Calculations on scandium nickel silicide (ScNiSi$_3$) [Cmmm] with r2SCAN+rVV10 yield a width of the hyperbolic range of photon energy of 0.00 eV, a chroma C* of 0.00, a lightness L* of 77, a redness a* of 0.00, a yellowness b* of 0.00 and a least plasma energy over polarisations of 2.59 eV.